Formula	Space group	Case	Method	Result
triclinic As₂PbSn₄	P1	-	HSE06 hybrid DFT	theoretical bandgap 0.00 eV
trigonal S₃ScSi	P3̄1m	-	PET-OMAD-S+D3(BJ) (machine-learned potential)	C44 11.48 GPa; ν_VRH 0.246
orthorhombic hafnium germanate	Cmmm	(100) plane strained biaxially by -1.2%	HSE06+BSE	R(589 nm) 12.55 %; index of refraction n for 589 nm light 2.097
trigonal Al₂C₄Ti₃W₃	P3m1	uniaxially strained by +1.6% along [0001]	WC	near-Fermi-level density of states (DOS, window half-width ≈ 0.4 eV) 0.397 states/eV per atom